Calculated properties

| crystal | symmetry | system | theory | remark | result |
|---|---|---|---|---|---|
| 4H-lead iodide | P63mc | evaluated at temperature T = 300 K | r2SCAN+rVV10 | - | wavenumber below which modes carry 50% of the heat in a polycrystal with 100 nm grains 27 1/cm; wavenumber below which modes carry 90% of the heat in a polycrystal with 100 nm grains 86 1/cm |
| KCr5S8 | C2/m | - | r²SCAN | - | vibrational free energy at 50 K 44 meV/atom; vibrational free energy at 100 K 42 meV/atom; vibrational free energy at 200 K 30 meV/atom; vibrational free energy at 298 K 8 meV/atom; vibrational free energy at 600 K -100 meV/atom; vibrational free energy at 1000 K -302 meV/atom |
| monoclinic LaY3S6 | P21/m | evaluated at temperature T = 300 K | r²SCAN | - | Λ_median of heat-carrying phonons 37 nm; median group velocity of heat-carrying phonons 2.6 km/s; τ_median of heat-conducting phonons 14 ps |
| SrLaAsTe | R3m | - | r2SCAN and r2SCAN+rVV10 | - | high-frequency dielectric constant 8.15; ε0 − ε∞ 8.71; RI 2.85; refractive index anisotropy (Δn) 0.156; reflectance in the transparent region below the gap 0.231; electronic contribution to the polarizability 22.2 Å³ per formula unit |
| hexagonal CaLa4Si3O13 | P63 | evaluated at temperature T = 300 K | r²SCAN | - | frequency at which the normalised accumulated lattice thermal conductivity reaches 50% 46 1/cm; frequency at which the normalised accumulated lattice thermal conductivity reaches 90% 151 1/cm |
| orthorhombic RuOF3 | P212121 | - | r²SCAN | - | mean Ru on-site force constant 720 N/m; mean O on-site force constant 291 N/m; mean F on-site force constant 167 N/m |
| orthorhombic Ba2MgAs2 | Cmc21 | holes | r2SCAN + SOC | The undoped crystal's own electrons and holes change the coefficient by 10 μV/K or more up to 10¹⁸ per cm³ at 900 K, and the second set's often at heavier doping and lower temperature too. Those values hang on the gap, and on giving electrons and holes the same relaxation time. r2SCAN usually makes a gap too narrow. HSE06 gives these bands a gap of 1.40 eV | Seebeck coefficient S at T = 900 K and doping concentration 1e+18 cm⁻³ 637 uV/K; Seebeck coefficient S at T = 900 K and doping concentration 1e+19 cm⁻³ 451 uV/K; Seebeck coefficient S at T = 900 K and doping concentration 1e+20 cm⁻³ 262 uV/K; Seebeck coefficient S at T = 900 K and doping concentration 1e+21 cm⁻³ 109 uV/K |
| hexagonal AgBiSeS | P63mc | holes | HSE06 + SOC | - | maximum power factor divided by relaxation time at room temperature 33 ×10¹⁰ W/(m K² s); maximum power factor divided by relaxation time at 600 K 70 ×10¹⁰ W/(m K² s); maximum power factor divided by relaxation time at 900 K 91 ×10¹⁰ W/(m K² s) |